Calculated properties

gas-phase fragmentation of the RuH2(CO)4⁻ anion to RuH(CO)4⁻ and atomic hydrogen / ωB97M-V//ωB97X-D3(BJ) (remark: not checked against measurements; far from the other functionals) / dissociation energy at 0 K 0.91 eV
bilayer of WSSe (S-W-Se from the bottom) on WSe2 midway between AbA BaB and AbA CbC stacking, site letters run upward, cations lowercase and anions uppercase, layers constrained to equal in-plane lattice constants / rev-vdW-DF2 (remark: not checked against measurements; sensitive to the choice of valence shells) / energy relative to AbA BaB stacking 23.27 meV per unit cell / interlayer spacing between the facing atomic planes 3.236 Å
gas-phase reaction SbH2(NMe2) → SbH3 + MeN=CH2 / CCSD(T)//PBE0-D3(BJ) (remark: not checked against measurements) / activation enthalpy at 298 K (one step) 287.0 kJ/mol
monoclinic hafnium dioxide, pair made of hydrogen in an interstitial position and hydrogen in an interstitial position (H_i–H_i), total spin moment of 0 μB in the +2 charge state and 1 μB in the +1 charge state / HISS (remark: one charge is never the lowest (negative U); the pair isn't bound at some charges; from an extrapolated curve; such values missed their lab check) / relaxation energy (charge +1, from the geometry of charge +2) 0.86 eV / Huang Rhys factor (charge +1, from the geometry of charge +2) 22
H-H bond scission in adsorbed H2 to give 2 H* on Ru(0001) precovered by 11.8 O nm⁻², simulation cell of 1.02 nm² in the surface plane / RPBE//rev-vdW-DF2 (remark: a stray imaginary mode, so a lower structure may lie near) / activation barrier from the adsorbed reactant 0.47 eV
substitutional Ag on the Ta site in amorphous Ta2N, mean of the per-site values / r2SCAN (remark: not checked against measurements; a learned potential made the glass; only 1 site gave a value; sites were chosen for an easy hop of the host's atom) / binding energy to a neighbouring Ta vacancy (positive if they attract) 0.42 eV
octafluorocyclobutane adsorbed on fluorinated α-Al2O3(0001), with 15.3 bridging F per nm², coverage 0.73 per nm², intact / rev-vdW-DF2//r2SCAN+rVV10 (remark: not checked against measurements) / adsorption energy (negative if bound) -0.23 eV
hydroxylated m-ZrO2(-111) with 4.5 bridging OH/nm², reaction [C2H3O2]* + Ru(tmm)(CO)3 → [C2H3O2]Ru(tmm)(CO)2* + CO (Ru(tmm)(CO)3 = tricarbonyl(trimethylenemethane)ruthenium) at a full inhibitor layer of acetic acid (bound by AcOH + OH* → C2H3O2* + H2O; 4.5 per nm²), less one molecule per cell,, 1.33 nm² slab cell, gas phase at 10 Pa / transition-state theory on HSE06-D3(BJ)//r2SCAN+rVV10 (remark: not checked against measurements; an unconfirmed saddle; with estimated vibrations) / log10 of the net rate per site in s⁻¹, ignoring competing reactions (150 °C) -14.5 / log10 of the net rate per site in s⁻¹, ignoring competing reactions (250 °C) -11.8 / log10 of the net rate per site in s⁻¹, ignoring competing reactions (350 °C) -10.0
reaction Ta(N(CH3)2)3(NH2)* → Ta(N(CH3)2)2(NH2)* + N(CH3)2* on N-terminated ε-TaN(10-11) / harmonic transition-state theory on optB88-vdW//rev-vdW-DF2 (remark: the same calculation in rev-vdW-DF2 missed its lab check on barriers) / log10 of the forward rate constant in s⁻¹ (200 °C) 8.3 / log10 of the forward rate constant in s⁻¹ (300 °C) 9.3 / log10 of the forward rate constant in s⁻¹ (400 °C) 10.0 / log10 of the backward rate constant in s⁻¹ (300 °C, per site at unit coverages) 1.7
the aqueous cleavage of the Ge-Si bond of GeH(SiH3)F-SiH3 (a cluster model of SiGe) by HF2⁻, 3 further explicit waters, etchant at 1 mol/L, associative path / r2SCAN-D4/SMD//B3LYP-D4 (remark: this method missed its lab check; no saddle was found, so a constrained structure stands in for it) / Gibbs energy of the second transition state relative to the separated reactants (Ge-Si breaks, 25 °C) 142.7 kJ/mol
intermediate of the gas-phase ligand exchange RhCl(CO)2 + Al(N(CH3)2)3 → Rh(N(CH3)2)(CO)2 + Al(N(CH3)2)2Cl, spin singlet, original and newly formed bonds coexisting / PW6B95-D3(BJ)//ωB97X-D3(BJ) (remark: not checked against measurements) / enthalpy at 298 K relative to the separated reactants -232.2 kJ/mol
MgCuSn (F-43m, cubic) / RPBE + Boltzmann transport (remark: the same calculation in r2SCAN missed its lab check) / electron mean free path at 295 K, as ρλ over the phonon-limited resistivity 16.7 nm / current-weighted electron mean free path at 295 K 17.5 nm
Mg+Hf co-substituted rocksalt AlN (cation-site fractions: 25% Mg, 25% Hf), fully relaxed Al24Mg12Hf12N48 supercell, one special quasi-random structure / r2SCAN+rVV10 / mean Bader charge of Al 2.52 e / mean Bader charge of Hf 2.39 e / mean Bader charge of Mg 1.71 e / mean Bader charge of N -2.29 e
gas-phase EI fragmentation RuO2(OH)2 + e⁻ → [RuO(OH)2]⁺ + O + 2e⁻ / ωB97M-V//ωB97X-D3(BJ) (remark: not checked against measurements; unsure, as CCSD(T) disagrees) / thermochemical threshold energy at 0 K 13.11 eV
the second intermediate in the aqueous cleavage of the W-O bond of WO2(OH)-OWO2OH (a cluster model of WO3) by HCl, 3 further explicit waters, etchant at 1 mol/L, its parts already together, a path on which the metal first binds the new group; at this point: with the bond whole and a new group other than water on the metal / B3LYP-D4/C-PCM / W-O distance (bond to the leaving group) 2.280 Å / W-Cl distance (new bond) 2.410 Å / angle between the new bond and the bond to the leaving group 81 degrees
amorphous In-Ga-Zn-O (In:Ga:Zn = 2:1:1), O atom (bonded to 2 In and 1 Ga; 3.37 Å from the defect) at an O vacancy holding two H (charge +2; as one H on metal and a hydroxyl; the missing O was bonded to 3 In; nearest metals In at 1.9 Å, In at 2.1 Å, In at 2.3 Å, In at 3.1 Å and Ga at 3.3 Å) / r2SCAN (remark: such values missed their lab check; a learned potential made the glass) / quadrupole coupling C_Q of ¹⁷O 4.40 MHz / field-gradient asymmetry η 0.82
dissociative electron attachment to gas-phase InBr3(CO) yielding Br⁻ and InBr2(CO) / B2GP-PLYP-D3(BJ)//ωB97X-D3(BJ) (remark: not checked against measurements) / thermochemical threshold energy at 0 K 0.02 eV
gaseous MnF3⁻, anion of: manganese trifluoride / ωB97M-V//ωB97X-D3(BJ) / ground-state spin multiplicity 6
threefold-coordinated Ga atom with one dangling bond and three N neighbours, near the interface between Si3N4 and the polar faces of Al0.25Ga0.75N, 0.6 Å into the Al0.25Ga0.75N from interface 1, the metal face, (0001), of Al0.25Ga0.75N against Si3N4, total charge +1, reaction: Ga-H + H on an anion → bare Ga + H2 / HSE06 (remark: one path at one site in one model; not checked against measurements) / energy of the initial state relative to the neutral dangling bond alone, H2 in the gas and a hole at the valence edge of Al0.25Ga0.75N -3.72 eV / energy of the transition state relative to the neutral dangling bond alone, H2 in the gas and a hole at the valence edge of Al0.25Ga0.75N -2.37 eV / energy of the final state relative to the neutral dangling bond alone, H2 in the gas and a hole at the valence edge of Al0.25Ga0.75N -2.77 eV
O-vacancy defect near the interface of an amorphous Al2O3 film on amorphous SiO2, depth 0.5 Å in a-Al2O3 from interface 2, site with 3 Al bonds, Fermi level at the a-Al2O3 valence-band maximum, referenced to O2 molecules / HSE06 (remark: one site in one model; includes a wider rearrangement of the stack; not converged with the cell's size; a lower structure may be missing; not checked against measurements) / formation energy (charge +2) -1.06 eV
amorphous In-Ga-Zn oxide (In:Ga:Zn = 3:2:1), In atom (neighbours O at 2.06, 2.09, 2.19, 2.21 and 2.23 Å; H at 2.01 Å; nearest metal In at 3.13 Å; 2.01 Å from the defect) at interstitial H (charge 0; as H on metal; nearest metals Ga at 1.8 Å, In at 2.0 Å, Zn at 2.4 Å, In at 2.5 Å and Ga at 2.8 Å) / HSE06 on r2SCAN geometries (remark: a learned potential made the glass; the structure isn't a minimum in HSE06; this form is never the stable one in HSE06) / net s spin on the atom (in its PAW sphere) -0.006 electrons / net p spin on the atom (in its PAW sphere) -0.001 electrons / net d spin on the atom (in its PAW sphere) 0.007 electrons
pair of neutral Y and Sb atoms in vacuum, pair energy minus the sum of the isolated-atom energies, lowest state found / scalar-relativistic LDA (remark: not checked against measurements) / interaction energy (2.2 Å apart) -1.755 eV / interaction energy (2.4 Å apart) -3.207 eV
NbC (niobium(IV) carbide) (Fm-3m, cubic), hydrogen in an interstitial position (H_i), most favorable position, H 1-fold coordinated by C / r2SCAN (remark: rough, from a coarse k-mesh) / relaxation volume 4.0 Å³
gas-phase dissociative electron attachment e⁻ + AlMe2(NHtBu) → AlMe2 + NHtBu⁻ / PBE0-D3(BJ)//ωB97X-D3(BJ) (remark: not checked against measurements) / thermochemical threshold energy at 0 K 3.55 eV
Heusler Ru2NbAl / PBEsol (remark: not checked against measurements; it has a gap in HSE06, so may be no metal) / ballistic conductance per area (across the (001) plane) 0.0833 ×10¹⁵ S/m² / ballistic conductance per area (across the (110) plane) 0.0870 ×10¹⁵ S/m² / ballistic conductance per area (across the (111) plane) 0.0883 ×10¹⁵ S/m² / ballistic conductance per area (mean over all planes) 0.0865 ×10¹⁵ S/m²
Ni(CO)3 adsorbed on Ni/Si-terminated NiSi(111) / optB88-vdW//rev-vdW-DF2 (remark: the same calculation in rev-vdW-DF2 missed its lab check; some starts fell apart, so it may be short-lived) / formation energy (against Ni(s), CH4(g), H2O(g) and H2(g)) 4.38 eV
melt-quenched amorphous InGaZnO4 (quench rate 270 K/ps), Ga atom (bonded to 4 O; 3.92 Å from the defect) at an O vacancy holding one H (charge -1; as H on metal; the missing O was bonded to 1 In, 1 Ga and 2 Zn; nearest metals Zn at 1.8 Å, In at 2.0 Å, Ga at 2.2 Å, Zn at 2.3 Å and In at 3.4 Å) / r2SCAN (remark: not checked against measurements; a learned potential made the glass; it may ionize in a larger cell; metals trap two of the electrons, and in HSE06 such forms are almost never as stable as charge +1; includes a lasting rearrangement of the glass; without the cell's charged background, about 0.2 eV higher per unit of positive charge; with the core hole its sign may differ) / initial-state Ga 1s binding-energy shift (relative to its element's mean in the defect-free film) -0.24 eV / initial-state Ga 1s binding-energy shift (relative to the same atom without the defect) -0.16 eV
gaseous CCl3O, name: trichloromethoxy radical / ωB97M-V//ωB97X-D3(BJ) (remark: not checked against measurements) / vertical ionization energy 11.46 eV / adiabatic ionization energy (the cation is in loosely held pieces) 8.19 eV / vertical electron affinity 3.70 eV / anion vertical detachment energy 5.52 eV
Nb (niobium metal) (Im-3m, cubic), free-standing (111) slab, 1.15 nm thick,, 12 ML, T = 300 K, I ∥ [1-21] / RPBE on rescaled r2SCAN geometries (remark: not checked against measurements; functionals differ widely on its moments) / ballistic conductance per width (Fermi level shifted by -0.2 eV) 11.9 G₀/nm / ballistic conductance per width (Fermi level shifted by -0.1 eV) 7.15 G₀/nm / ballistic conductance per width (Fermi level shifted by +0.1 eV) 7.36 G₀/nm / ballistic conductance per width (Fermi level shifted by +0.2 eV) 8.37 G₀/nm
bilayer of a-HfO2 on top of a-SiO2, interstitial H (charge -1; 2.3 Å into the amorphous SiO2 from the interface; nearest its centre are H at 0.0 Å, Si at 1.5 Å and O at 2.4 Å) in a stack / PBEsol on HSE06 geometries (remark: atoms' shifts narrowly missed their lab check; one small model of the interface) / initial-state Si 2p binding-energy shift caused by the defect (one atom 3.3 Å from the defect's centre) -0.27 eV / initial-state O 1s binding-energy shift caused by the defect (one atom 3.3 Å from the defect's centre, the lower in value of 2 sorts there) -0.42 eV / initial-state O 1s binding-energy shift caused by the defect (mean over 2 atoms 3.3 Å from the defect's centre, the higher in value of 2 sorts there) -0.15 eV
amorphous carbon hydrogenated to 36 at.% H (model composition C96H54), one HCl molecule / transition-state theory on r2SCAN+rVV10 (remark: not checked against measurements; the glass is a bond-switching model; for the intact gas, which may also react with the glass; uncertain by an order of magnitude or more; a real film may be far more permeable; in some cells a lower path may be missing) / log10 of the permeability in mol/(m s Pa) (dilute gas, 200 °C, median over 5 cells) -39.3 / log10 of the permeability in mol/(m s Pa) (dilute gas, 400 °C, median over 5 cells) -32.1
Si3N4 (trisilicon tetranitride) (P63/m, hexagonal), β-Si3N4 structure, (01-10)[2-1-10] shear, other stress components relaxed / r2SCAN / strain normal to the plane (at 19.2% shear strain) 0.1 % / strain normal to the plane (at 20.1% shear strain) -0.1 %